We ran r²SCAN on a monoclinic Fr2Tl3I5(010) slab in C2/m, #12 (d_slab = 7.6 Å) and found that its surface energy is 0.1 J/m^2.